Calculated properties

Compound & Symmetry & System & Functional & Remark & Result \\
\hline
LuPtAs & P6_3/mmc & structure optimized with r2SCAN & PBEsol + Boltzmann transport with a constant relaxation time & the same calculation in r2SCAN missed its lab check on Hall coefficients for a constant mean free path; so anisotropic that a polycrystal's value can lie far from the mean & low-field Hall coefficient R0 for H ∥ a at T = 295 K -4.47 ×10⁻¹⁰ m³/C; ordinary weak-field Hall coefficient at 295 K with the field along the c axis (negative for electron-like carriers) 20.7 ×10⁻¹⁰ m³/C; orientation-averaged normal Hall coefficient at 295 K (low field, negative for n-type conduction) 3.91 ×10⁻¹⁰ m³/C \\
MoSi2-type Hf2Cu & I4/mmm & structure optimized with r2SCAN & r2SCAN+SOC + Boltzmann transport with a constant mean free path & the same calculation in r2SCAN missed its lab check; a component's sign depends on the scattering that is assumed & low-field Hall coefficient R0 for H ∥ a at T = 295 K 0.303 ×10⁻¹⁰ m³/C; ordinary weak-field Hall coefficient at 295 K with the field along the c axis (negative for electron-like carriers) -0.634 ×10⁻¹⁰ m³/C; orientation-averaged normal Hall coefficient at 295 K (low field, negative for n-type conduction) -0.009 ×10⁻¹⁰ m³/C \\
LiRuGa2 & Fm-3m & r2SCAN structure & HSE06 + Boltzmann transport with a constant mean free path & the same calculation in r2SCAN missed its lab check; the mean Hall coefficient's sign depends on the scattering that is assumed & low-field Hall coefficient R0 at T = 295 K -0.446 ×10⁻¹⁰ m³/C \\
Ni5Al3 & Cmmm & c < a < b setting & r2SCAN + Boltzmann transport with electron-phonon scattering & this method missed its lab check on Hall coefficients for a constant mean free path & low-field Hall coefficient R0 for H ∥ a at T = 295 K -1.34 ×10⁻¹⁰ m³/C; ordinary RH (B ∥ b, B → 0, 295 K) -3.07 ×10⁻¹⁰ m³/C; ordinary weak-field Hall coefficient at 295 K with the field along the c axis (negative for electron-like carriers) -0.377 ×10⁻¹⁰ m³/C; orientation-averaged normal Hall coefficient at 295 K (low field, negative for n-type conduction) -1.60 ×10⁻¹⁰ m³/C; phonon-limited μH at 295 K (from directional averages) 13 cm2/V·s \\
Zr5Sb4 & P6_3/mcm & structure optimized with r2SCAN & PBEsol + Boltzmann transport with a constant mean free path & the same calculation in r2SCAN missed its lab check; the mean Hall coefficient's sign depends on the scattering that is assumed; so anisotropic that a polycrystal's value can lie far from the mean & low-field Hall coefficient R0 for H ∥ a at T = 295 K -4.84 ×10⁻¹⁰ m³/C; ordinary weak-field Hall coefficient at 295 K with the field along the c axis (negative for electron-like carriers) 16.4 ×10⁻¹⁰ m³/C; orientation-averaged normal Hall coefficient at 295 K (low field, negative for n-type conduction) 2.23 ×10⁻¹⁰ m³/C \\
Sc2Ir5SiB2 & P4/mbm & structure optimized with r2SCAN & HSE06 + Boltzmann transport with a constant relaxation time & the same calculation in r2SCAN missed its lab check on Hall coefficients for a constant mean free path; so anisotropic that a polycrystal's value can lie far from the mean & low-field Hall coefficient R0 for H ∥ a at T = 295 K -2.62 ×10⁻¹⁰ m³/C; ordinary weak-field Hall coefficient at 295 K with the field along the c axis (negative for electron-like carriers) -25.8 ×10⁻¹⁰ m³/C; orientation-averaged normal Hall coefficient at 295 K (low field, negative for n-type conduction) -10.4 ×10⁻¹⁰ m³/C \\
Al2CuMg & Cmcm & r2SCAN structure, axes a < c < b & r2SCAN + Boltzmann transport with a constant mean free path & this method missed its lab check & low-field Hall coefficient R0 for H ∥ a at T = 295 K 2.85 ×10⁻¹⁰ m³/C; ordinary RH (B ∥ b, B → 0, 295 K) 3.54 ×10⁻¹⁰ m³/C; ordinary weak-field Hall coefficient at 295 K with the field along the c axis (negative for electron-like carriers) 2.75 ×10⁻¹⁰ m³/C; orientation-averaged normal Hall coefficient at 295 K (low field, negative for n-type conduction) 3.05 ×10⁻¹⁰ m³/C \\
Nb5GaSn2 & I4/mcm & structure optimized with r2SCAN & r2SCAN+SOC + Boltzmann transport with a constant relaxation time & the same calculation in r2SCAN missed its lab check on Hall coefficients for a constant mean free path & low-field Hall coefficient R0 for H ∥ a at T = 295 K 1.05 ×10⁻¹⁰ m³/C; ordinary weak-field Hall coefficient at 295 K with the field along the c axis (negative for electron-like carriers) -20.7 ×10⁻¹⁰ m³/C; orientation-averaged normal Hall coefficient at 295 K (low field, negative for n-type conduction) -6.19 ×10⁻¹⁰ m³/C \\
YB4 & P4/mbm & r2SCAN structure & HSE06 + Boltzmann transport with a constant relaxation time & the same calculation in r2SCAN missed its lab check on Hall coefficients for a constant mean free path; so anisotropic that a polycrystal's value can lie far from the mean & low-field Hall coefficient R0 for H ∥ a at T = 295 K -5.09 ×10⁻¹⁰ m³/C; ordinary weak-field Hall coefficient at 295 K with the field along the c axis (negative for electron-like carriers) -21.3 ×10⁻¹⁰ m³/C; orientation-averaged normal Hall coefficient at 295 K (low field, negative for n-type conduction) -10.5 ×10⁻¹⁰ m³/C \\
Hf2Al3 & Fdd2 & r²SCAN geometry, c < a < b setting & r2SCAN+SOC + Boltzmann transport with a constant relaxation time & the same calculation in r2SCAN missed its lab check on Hall coefficients for a constant mean free path & low-field Hall coefficient R0 for H ∥ a at T = 295 K 3.59 ×10⁻¹⁰ m³/C; ordinary RH (B ∥ b, B → 0, 295 K) 2.62 ×10⁻¹⁰ m³/C; ordinary weak-field Hall coefficient at 295 K with the field along the c axis (negative for electron-like carriers) 3.90 ×10⁻¹⁰ m³/C; orientation-averaged normal Hall coefficient at 295 K (low field, negative for n-type conduction) 3.37 ×10⁻¹⁰ m³/C \\
Au2TiAl & Fm-3m & structure optimized with r2SCAN & LAK + Boltzmann transport with a constant mean free path & the same calculation in r2SCAN missed its lab check; the lattice has imaginary phonons at 295 K in one or more functionals & low-field Hall coefficient R0 at T = 295 K -3.86 ×10⁻¹⁰ m³/C \\
pyrite-type rhodium ditelluride & - & structure optimized with r2SCAN & r2SCAN + Boltzmann transport with a constant mean free path & this method missed its lab check & low-field Hall coefficient R0 at T = 295 K -1.83 ×10⁻¹⁰ m³/C \\
LiSr2Ge3 & Fddd & r²SCAN geometry, a < b < c setting & LAK + Boltzmann transport with a constant relaxation time & the same calculation in r2SCAN missed its lab check on Hall coefficients for a constant mean free path; its Fermi surface is small, so slight doping could change this greatly; so anisotropic that a polycrystal's value can lie far from the mean & low-field Hall coefficient R0 for H ∥ a at T = 295 K 119 ×10⁻¹⁰ m³/C; ordinary RH (B ∥ b, B → 0, 295 K) 87.1 ×10⁻¹⁰ m³/C; ordinary weak-field Hall coefficient at 295 K with the field along the c axis (negative for electron-like carriers) -135 ×10⁻¹⁰ m³/C; orientation-averaged normal Hall coefficient at 295 K (low field, negative for n-type conduction) 23.6 ×10⁻¹⁰ m³/C \\
RhZn & Pm-3m & r2SCAN structure & HSE06 + Boltzmann transport with a constant relaxation time & the same calculation in r2SCAN missed its lab check on Hall coefficients for a constant mean free path & low-field Hall coefficient R0 at T = 295 K 1.19 ×10⁻¹⁰ m³/C \\
LiPt & P-6m2 & structure optimized with r2SCAN & HSE06 + Boltzmann transport with a constant mean free path & the same calculation in r2SCAN missed its lab check; the mean Hall coefficient's sign depends on the scattering that is assumed; so anisotropic that a polycrystal's value can lie far from the mean & low-field Hall coefficient R0 for H ∥ a at T = 295 K -1.60 ×10⁻¹⁰ m³/C; ordinary weak-field Hall coefficient at 295 K with the field along the c axis (negative for electron-like carriers) 1.16 ×10⁻¹⁰ m³/C; orientation-averaged normal Hall coefficient at 295 K (low field, negative for n-type conduction) -0.681 ×10⁻¹⁰ m³/C \\
L12 scandium trialuminide & - & structure optimized with r2SCAN & PBEsol + Boltzmann transport with a constant relaxation time & the same calculation in r2SCAN missed its lab check on Hall coefficients for a constant mean free path & low-field Hall coefficient R0 at T = 295 K -2.68 ×10⁻¹⁰ m³/C \\